Simulation summary

formula; symmetry; theory; result
cubic (SF3)(BF4); No. 198; hybrid DFT (HSE06); computed energy band gap 7.69 eV
TlLaO3; P63cm; DFT (r2SCAN); net magnetic moment μ 0.00 μB per atom